{"compound": "La₄Au₂Zn₅Ag", "space_group": "Fmm2, orthorhombic", "method": "GGA-PBEsol", "remark": "doubtful: the cell and its end members may not have kept one structure", "energy relative to the composition-weighted average of La₂AuAg₃ and La₂AuZn₃ in their Pmm2 forms [meV atom⁻¹]": -9.238}